First-principles data

Within DFT-HSE06, BeGaNS (space group P3m1) is found to have a minimum vertical separation between the two lowest conduction bands near the CBM (HSE06, up to 5 eV) of 1.39 eV.